Computed values

r²SCAN run on amorphous InGaZnO4 (cooled at 3 K/ps), In atom (bonded to 6 O; to 5 O without the defect; 3.89 Å from the defect) at an O vacancy with one H 2.2 Å away (charge -1; as H on metal; the missing O was bonded to 1 In, 1 Ga and 2 Zn; the metals nearest to the vacant site are Ga at 1.7 Å, Zn at 1.8 Å, Zn at 2.3 Å, In at 2.4 Å and Zn at 2.9 Å) (remark: such values missed their lab check, which had only other elements; a learned potential made the glass; metals trap two of the electrons, and in HSE06 such forms are almost never as stable as charge +1) finished: quadrupole coupling C_Q of ¹¹⁵In = 320 MHz, field-gradient asymmetry η = 0.39
LAK on r²SCAN geometries run on amorphous In-Ga oxide (In:Ga = 2:1), In atom (bonded to 5 O; 3.42 Å from the defect) at interstitial H (charge -1; as H on metal; nearest metals Ga at 1.6 Å, In at 2.5 Å, In at 2.8 Å, In at 3.0 Å and Ga at 3.2 Å) (remark: such values missed their lab check, which had only other elements; a learned potential made the glass; usually not the lowest form at this charge) finished: quadrupole coupling C_Q of ¹¹⁵In = -125 MHz
r²SCAN run on amorphous In-Zn oxide (In:Zn = 1:1), In atom (bonded to 6 O; 3.85 Å from the defect) at an O vacancy holding one H (charge +1; as H on metal; the missing O was bonded to 1 In and 2 Zn; nearest metals Zn at 1.8 Å, In at 2.1 Å, Zn at 2.4 Å, Zn at 3.4 Å and Zn at 3.5 Å) (remark: such values missed their lab check, which had only other elements; a learned potential made the glass; the structure isn't a minimum in HSE06) finished: quadrupole coupling C_Q of ¹¹⁵In = -192 MHz, field-gradient asymmetry η = 0.65
HSE06 on r²SCAN geometries run on amorphous In-Ga-Zn oxide (In:Ga:Zn = 5:1:3), In atom (bonded to 5 O and 1 H; to 5 O without the defect; 2.27 Å from the defect) at interstitial H (charge -1; as H on metal; nearest metals Zn at 1.7 Å, Zn at 1.9 Å, In at 2.3 Å, Ga at 2.4 Å and Zn at 3.1 Å) (remark: such values missed their lab check, which had only other elements; a learned potential made the glass; usually not the lowest form at this charge) finished: quadrupole coupling C_Q of ¹¹⁵In = -83 MHz
r²SCAN run on amorphous In₂O₃, In atom (bonded to 6 O at 2.09 to 2.23 Å), quenched sample no. 5, free of defects (remark: such values missed their lab check, which had only other elements; a learned potential made the glass) finished: quadrupole coupling C_Q of ¹¹⁵In = -140 MHz, field-gradient asymmetry η = 0.47
r²SCAN run on amorphous InGaZnO_x (In/Ga/Zn molar ratio 4/1/1), In atom (bonded to 6 O; to 7 O without the defect; 2.30 Å from the defect) at an O vacancy (charge +2; the missing O was bonded to 2 In and 1 Ga; nearest metals Ga at 2.2 Å, In at 2.3 Å, In at 2.4 Å, Zn at 3.0 Å and In at 3.0 Å) (remark: such values missed their lab check, which had only other elements; a learned potential made the glass; includes a lasting rearrangement of the glass) finished: quadrupole coupling C_Q of ¹¹⁵In = -130 MHz, field-gradient asymmetry η = 0.86
LAK on r²SCAN geometries run on a-InGaO (In:Ga = 1:1), In atom (bonded to 6 O; 3.56 Å from the defect) at interstitial H (charge -1; as a hydroxyl; nearest metals Ga at 2.3 Å, Ga at 2.5 Å, In at 2.5 Å, In at 3.2 Å and In at 3.2 Å) (remark: such values missed their lab check, which had only other elements; a learned potential made the glass; metals trap two of the electrons, and in HSE06 such forms are almost never as stable as charge +1; includes a lasting rearrangement of the glass) finished: quadrupole coupling C_Q of ¹¹⁵In = -284 MHz
LAK on r²SCAN geometries run on a-InZnO (In:Zn = 5:1), In atom (neighbours O at 2.10, 2.15, 2.20 and 2.20 Å; H at 1.82 Å; nearest metal Zn at 3.28 Å; 1.82 Å from the defect) at an O vacancy holding two H (charge 0; as two H on metals; the missing O was bonded to 3 In; nearest metals In at 1.8 Å, In at 2.3 Å, In at 2.4 Å, In at 3.1 Å and In at 3.3 Å) (remark: such values missed their lab check, which had only other elements; a learned potential made the glass) finished: quadrupole coupling C_Q of ¹¹⁵In = 256 MHz, field-gradient asymmetry η = 0.57
HSE06 on r²SCAN geometries run on amorphous InGaZnO_x (In/Ga/Zn molar ratio 3/1/2), In atom (bonded to 6 O; 3.95 Å from the defect) at interstitial H (charge +1; as a hydroxyl; nearest metals Zn at 2.4 Å, In at 2.5 Å, Zn at 2.7 Å, In at 2.8 Å and Ga at 2.8 Å) (remark: such values missed their lab check, which had only other elements; a learned potential made the glass) finished: quadrupole coupling C_Q of ¹¹⁵In = -301 MHz
LAK on r²SCAN geometries run on a-InZnO (In:Zn = 1:2), In atom (bonded to 6 O; 3.96 Å from the defect) at an O vacancy (charge +2; the missing O was bonded to 2 In and 2 Zn; nearest metals Zn at 2.2 Å, Zn at 2.7 Å, In at 2.8 Å, In at 3.0 Å and Zn at 3.1 Å) (remark: such values missed their lab check, which had only other elements; a learned potential made the glass) finished: quadrupole coupling C_Q of ¹¹⁵In = 147 MHz
LAK on r²SCAN geometries run on a-InZnO (In:Zn = 1:5), In atom (bonded to 5 O; 2.87 Å from the defect) at an O vacancy (charge 0; the missing O was bonded to 2 In and 2 Zn; nearest metals In at 1.7 Å, Zn at 1.9 Å, Zn at 2.1 Å, In at 2.9 Å and Zn at 3.2 Å) (remark: such values missed their lab check, which had only other elements; a learned potential made the glass; it may ionize in a larger cell) finished: quadrupole coupling C_Q of ¹¹⁵In = 243 MHz
r²SCAN run on amorphous InGaZnO_x (In/Ga/Zn molar ratio 1/2/1), In atom (bonded to 6 O at 2.07 to 2.44 Å), quenched sample no. 8, free of defects (remark: such values missed their lab check, which had only other elements; a learned potential made the glass; the sign means little, as η is near 1) finished: quadrupole coupling C_Q of ¹¹⁵In = -125 MHz, field-gradient asymmetry η = 0.92
r²SCAN run on a-InGaO (In:Ga = 1:2), In atom (bonded to 6 O and 1 H; to 6 O without the defect; 2.11 Å from the defect) at an O vacancy with one H 2.3 Å away (charge -1; as H on metal; the missing O was bonded to 1 In and 3 Ga; the metals nearest to the vacant site are Ga at 1.6 Å, Ga at 1.7 Å, Ga at 2.3 Å, In at 2.7 Å and Ga at 3.3 Å) (remark: such values missed their lab check, which had only other elements; a learned potential made the glass; metals trap two of the electrons, and in HSE06 such forms are almost never as stable as charge +1) finished: quadrupole coupling C_Q of ¹¹⁵In = 134 MHz, field-gradient asymmetry η = 0.43
HSE06 on r²SCAN geometries run on a-InGaO (In:Ga = 3:1), In atom (bonded to 5 O at 2.11 to 2.22 Å), quenched sample no. 6, free of defects (remark: such values missed their lab check, which had only other elements; a learned potential made the glass) finished: quadrupole coupling C_Q of ¹¹⁵In = 213 MHz
HSE06 on r²SCAN geometries run on amorphous In-Ga-Zn oxide (In:Ga:Zn = 2:1:3), In atom (bonded to 6 O at 2.07 to 2.34 Å), defect-free, quenched sample 7 (remark: such values missed their lab check, which had only other elements; a learned potential made the glass; the sign means little, as η is near 1) finished: quadrupole coupling C_Q of ¹¹⁵In = 220 MHz
r²SCAN run on a-InZnO (In:Zn = 1:3), In atom (bonded to 5 O; 2.56 Å from the defect) at interstitial H (charge +1; as a hydroxyl; nearest metals Zn at 2.4 Å, Zn at 2.5 Å, In at 2.6 Å, In at 2.7 Å and In at 2.7 Å) (remark: such values missed their lab check, which had only other elements; a learned potential made the glass; the sign means little, as η is near 1) finished: quadrupole coupling C_Q of ¹¹⁵In = 247 MHz, field-gradient asymmetry η = 0.93
r²SCAN run on a-InZnO (In:Zn = 2:1), In atom (bonded to 5 O; 3.43 Å from the defect) at an O vacancy (charge +2; the missing O was bonded to 3 In; nearest metals In at 2.4 Å, In at 2.5 Å, Zn at 2.8 Å, In at 3.2 Å and In at 3.4 Å) (remark: such values missed their lab check, which had only other elements; a learned potential made the glass) finished: quadrupole coupling C_Q of ¹¹⁵In = 92 MHz, field-gradient asymmetry η = 0.38
HSE06 on r²SCAN geometries run on amorphous InGaZnO_x (In/Ga/Zn molar ratio 2/3/1), In atom (bonded to 6 O; to 5 O without the defect; 3.83 Å from the defect) at an O vacancy (charge +2; the missing O was bonded to 1 In and 2 Ga; nearest metals In at 2.0 Å, Ga at 2.3 Å, Ga at 2.5 Å, Ga at 3.5 Å and Ga at 3.7 Å) (remark: such values missed their lab check, which had only other elements; a learned potential made the glass; includes a lasting rearrangement of the glass) finished: quadrupole coupling C_Q of ¹¹⁵In = -232 MHz
HSE06 on r²SCAN geometries run on amorphous InGaZnO_x (In/Ga/Zn molar ratio 2/1/2), In atom (bonded to 5 O; to 4 O without the defect; 2.49 Å from the defect) at an O vacancy (charge +2; the missing O was bonded to 2 In and 1 Ga; nearest metals Ga at 2.0 Å, In at 2.2 Å, In at 2.5 Å, Ga at 3.3 Å and Zn at 3.6 Å) (remark: such values missed their lab check, which had only other elements; a learned potential made the glass; includes a lasting rearrangement of the glass; the sign means little, as η is near 1) finished: quadrupole coupling C_Q of ¹¹⁵In = 296 MHz
LAK on r²SCAN geometries run on amorphous InGaZnO_x (In/Ga/Zn molar ratio 1/1/4), In atom (with a share of the trapped electrons; neighbours O at 2.10, 2.17, 2.25 and 2.38 Å; nearest metal In at 2.81 Å; 2.42 Å from the defect) at an O vacancy holding one H (charge -1; as H on metal; the missing O was bonded to 1 In, 1 Ga and 2 Zn; nearest metals Ga at 1.9 Å, Zn at 2.1 Å, In at 2.4 Å, Zn at 2.6 Å and In at 3.3 Å) (remark: such values missed their lab check, which had only other elements; a learned potential made the glass; it may ionize in a larger cell; metals trap two of the electrons, and in HSE06 such forms are almost never as stable as charge +1; the sign means little, as η is near 1) finished: quadrupole coupling C_Q of ¹¹⁵In = -320 MHz, field-gradient asymmetry η = 1
LAK on r²SCAN geometries run on amorphous In-Ga-Zn oxide (In:Ga:Zn = 1:4:1), In atom (neighbours O at 2.04, 2.09, 2.18, 2.19 and 2.33 Å; nearest metal Zn at 3.15 Å; 2.38 Å from the defect) at an O vacancy (charge +2; the missing O was bonded to 1 In, 1 Ga and 1 Zn; nearest metals Zn at 2.2 Å, In at 2.4 Å, Ga at 2.7 Å, Ga at 3.2 Å and Ga at 3.8 Å) (remark: such values missed their lab check, which had only other elements; a learned potential made the glass) finished: quadrupole coupling C_Q of ¹¹⁵In = -344 MHz, field-gradient asymmetry η = 0.78
LAK on r²SCAN geometries run on amorphous InGaZnO_x (In/Ga/Zn molar ratio 3/1/1), In atom (bonded to 6 O; 3.77 Å from the defect) at an O vacancy (charge 0; the missing O was bonded to 4 In; nearest metals In at 1.8 Å, In at 2.1 Å, In at 2.4 Å, In at 2.6 Å and In at 3.8 Å) (remark: such values missed their lab check, which had only other elements; a learned potential made the glass; the sign means little, as η is near 1) finished: quadrupole coupling C_Q of ¹¹⁵In = -157 MHz
HSE06 on r²SCAN geometries run on amorphous InGaZnO_x (In/Ga/Zn molar ratio 10/1/1), In atom (bonded to 5 O at 2.06 to 2.25 Å), quenched sample no. 6, free of defects (remark: such values missed their lab check, which had only other elements; a learned potential made the glass) finished: quadrupole coupling C_Q of ¹¹⁵In = -234 MHz
r²SCAN run on amorphous InGaZnO_x (In/Ga/Zn molar ratio 3/2/1), In atom (bonded to 6 O; 3.37 Å from the defect) at an O vacancy (charge +2; the missing O was bonded to 1 In, 1 Ga and 2 Zn; nearest metals Ga at 2.3 Å, Zn at 2.3 Å, Zn at 2.5 Å, In at 2.6 Å and Zn at 3.1 Å) (remark: such values missed their lab check, which had only other elements; a learned potential made the glass) finished: quadrupole coupling C_Q of ¹¹⁵In = 266 MHz, field-gradient asymmetry η = 0.32